DFT results

Compound	Space group	System	Method	Remark	Result
Zr4GaCo	I422	-	MACE-MPA-0 (machine-learned potential)	-	atomic volume 19.4 Å3/atom
MgPd2Ga	Fm-3m	(1 1 0) facet, 6.5 Å slab	DFT-LDA	-	calculated band gap E_g 0.00 eV
tritin tetroxide (Sn3O4)	Pbam	(1 0 0) facet, 7.3 Å slab	r2SCAN meta-GGA	doubtful: it includes the strain energy of another functional's geometry	E_surf 0.30 J/m²
SrGeF6	Fm-3m	(110) surface, 5.9 Å film	HISS	-	E_vac − E_CBM 2.42 eV
Ba6Mg2In	Fmmm	(1 0 0) facet, 12.1 Å slab	r2SCAN+SOC	-	average DOS within approximately ±0.2 eV of the Fermi level 1.036 states/eV per atom
Y2Zn4GaAl3	P-4m2	Hg substituting for Ga, 1 in 4	BLYP	doubtful: it includes the strain energy of another functional's geometry	ΔE_sub 0.02 eV
AuBi2Sb	R-3m	(11-20) surface, 10.7 Å film	r2SCAN+SOC	-	WF 4.31 eV
BaIrIn2	R3m	Zn at the In position (site 2 of 2), 1 in every 16 substituted	DFT (PBEsol)	-	ΔE_sub 0.32 eV